Computed values

crystal; symmetry; theory; result
monoclinic Mg3N5Nb2; C2/m; r2SCAN, with independent particles; "film k at 193 nm 1.28; thin-film refractive index (n) at λ = 193 nm 2.38"
monoclinic CuFeLiS4Sn; Pm; r2SCAN, with independent particles; "film k at 193 nm 1.69; thin-film refractive index (n) at λ = 193 nm 2.33"
trigonal MgN2SrZn; P3; r2SCAN with the gap of HSE06, with independent particles; "film k at 193 nm 1.19; thin-film refractive index (n) at λ = 193 nm 2.19"
Hg2In4P5Se; Cm; r2SCAN+rVV10, with independent particles; "film k at 193 nm 2.23; thin-film refractive index (n) at λ = 193 nm 1.48; thickness for OD 3 at 193 nm 49 nm"